BaBi$_{3}$ (No. 221) by r2SCAN, intrinsic part, bands filled at 300 K => r2SCAN spin Hall conductivity with spin polarization parallel to the spin current 0 ħ/e S/cm, intrinsic spin Hall conductivity calculated with r²SCAN 530 ħ/e S/cm
CdSn$_{2}$Bi$_{2}$ (No. 139) by r2SCAN, intrinsic part, bands filled at 300 K => r2SCAN spin Hall conductivity with spin polarization parallel to the spin current 51 ħ/e S/cm, intrinsic spin Hall conductivity calculated with r²SCAN 151 ħ/e S/cm
LiAu$_{3}$Sn$_{4}$ (No. 186) by r2SCAN, intrinsic part, bands filled at 300 K (remark: two meshes differ by 58) => r2SCAN spin Hall conductivity with spin polarization parallel to the spin current 89 ħ/e S/cm
Y$_{2}$Ir$_{3}$Si (No. 166) by r2SCAN, intrinsic part, bands filled at 300 K => r2SCAN spin Hall conductivity with spin polarization parallel to the spin current 259 ħ/e S/cm, intrinsic spin Hall conductivity calculated with r²SCAN 362 ħ/e S/cm
Mg$_{5}$Ta$_{3}$N$_{8}$ (No. 166) by r2SCAN, intrinsic part, bands filled at 300 K => r2SCAN spin Hall conductivity with spin polarization parallel to the spin current 14 ħ/e S/cm, intrinsic spin Hall conductivity calculated with r²SCAN 3 ħ/e S/cm
MgZr$_{2}$ (No. 166) by r2SCAN, intrinsic part, bands filled at 300 K => r2SCAN spin Hall conductivity with spin polarization parallel to the spin current 24 ħ/e S/cm, intrinsic spin Hall conductivity calculated with r²SCAN -24 ħ/e S/cm
NbRu$_{5}$ (No. 65) by r2SCAN, intrinsic part, bands filled at 300 K => r2SCAN spin Hall conductivity with spin polarization parallel to the spin current 157 ħ/e S/cm, intrinsic spin Hall conductivity calculated with r²SCAN 189 ħ/e S/cm
HfZn (No. 221) by r2SCAN, intrinsic part, bands filled at 300 K => r2SCAN spin Hall conductivity with spin polarization parallel to the spin current 0 ħ/e S/cm, intrinsic spin Hall conductivity calculated with r²SCAN -350 ħ/e S/cm
ZrSnTe (No. 129) by r2SCAN, intrinsic part, bands filled at 300 K => r2SCAN spin Hall conductivity with spin polarization parallel to the spin current 134 ħ/e S/cm, intrinsic spin Hall conductivity calculated with r²SCAN -77 ħ/e S/cm
InSn4Te5 (R-3m) by r2SCAN, intrinsic part, bands filled at 300 K => r2SCAN spin Hall conductivity with spin polarization parallel to the spin current 6 ħ/e S/cm, intrinsic spin Hall conductivity calculated with r²SCAN 47 ħ/e S/cm
Y$_{3}$Rh$_{2}$Cu (No. 164) by r2SCAN, intrinsic part, bands filled at 300 K => r2SCAN spin Hall conductivity with spin polarization parallel to the spin current 43 ħ/e S/cm, intrinsic spin Hall conductivity calculated with r²SCAN 213 ħ/e S/cm
Li$_{3}$Zn (No. 139) by r2SCAN, intrinsic part, bands filled at 300 K => r2SCAN spin Hall conductivity with spin polarization parallel to the spin current 5 ħ/e S/cm, intrinsic spin Hall conductivity calculated with r²SCAN 63 ħ/e S/cm
Hf$_{2}$CuSi$_{2}$ (No. 12) by r2SCAN, intrinsic part, bands filled at 300 K => r2SCAN spin Hall conductivity with spin polarization parallel to the spin current 220 ħ/e S/cm, intrinsic spin Hall conductivity calculated with r²SCAN -351 ħ/e S/cm
Hf$_{2}$Zr$_{2}$C$_{3}$O (No. 12) by r2SCAN, intrinsic part, bands filled at 300 K => r2SCAN spin Hall conductivity with spin polarization parallel to the spin current 93 ħ/e S/cm, intrinsic spin Hall conductivity calculated with r²SCAN -84 ħ/e S/cm
WCoB (Pnma) by r2SCAN, intrinsic part, bands filled at 300 K => r2SCAN spin Hall conductivity with spin polarization parallel to the spin current 50 ħ/e S/cm, intrinsic spin Hall conductivity calculated with r²SCAN -78 ħ/e S/cm
Ta3C2 (P-3m1) by r2SCAN, intrinsic part, bands filled at 300 K => r2SCAN spin Hall conductivity with spin polarization parallel to the spin current 37 ħ/e S/cm, intrinsic spin Hall conductivity calculated with r²SCAN -649 ħ/e S/cm
Zr$_{5}$CdPb$_{3}$ (No. 193) by r2SCAN, intrinsic part, bands filled at 300 K => r2SCAN spin Hall conductivity with spin polarization parallel to the spin current 218 ħ/e S/cm, intrinsic spin Hall conductivity calculated with r²SCAN -199 ħ/e S/cm
PdTe$_{2}$ (No. 164) by r2SCAN, intrinsic part, bands filled at 300 K => r2SCAN spin Hall conductivity with spin polarization parallel to the spin current 228 ħ/e S/cm, intrinsic spin Hall conductivity calculated with r²SCAN 34 ħ/e S/cm
Zr$_{7}$Ir$_{3}$ (No. 186) by r2SCAN, intrinsic part, bands filled at 300 K => r2SCAN spin Hall conductivity with spin polarization parallel to the spin current 108 ħ/e S/cm, intrinsic spin Hall conductivity calculated with r²SCAN -246 ħ/e S/cm
Pd2GaTe (P21/c) by r2SCAN, intrinsic part, bands filled at 300 K => r2SCAN spin Hall conductivity with spin polarization parallel to the spin current 130 ħ/e S/cm, intrinsic spin Hall conductivity calculated with r²SCAN 44 ħ/e S/cm
ullmannite-type PdSbS by r2SCAN, intrinsic part, bands filled at 300 K => r2SCAN spin Hall conductivity with spin polarization parallel to the spin current 40 ħ/e S/cm, intrinsic spin Hall conductivity calculated with r²SCAN 33 ħ/e S/cm
Hf$_{4}$CuSi$_{4}$ (No. 12) by r2SCAN, intrinsic part, bands filled at 300 K => r2SCAN spin Hall conductivity with spin polarization parallel to the spin current 49 ħ/e S/cm, intrinsic spin Hall conductivity calculated with r²SCAN -455 ħ/e S/cm
Hf$_{6}$NiGa$_{2}$ (No. 189) by r2SCAN, intrinsic part, bands filled at 300 K => r2SCAN spin Hall conductivity with spin polarization parallel to the spin current 9 ħ/e S/cm, intrinsic spin Hall conductivity calculated with r²SCAN -135 ħ/e S/cm
PbSe (No. 221) by r2SCAN, intrinsic part, bands filled at 300 K => r2SCAN spin Hall conductivity with spin polarization parallel to the spin current 0 ħ/e S/cm, intrinsic spin Hall conductivity calculated with r²SCAN -13 ħ/e S/cm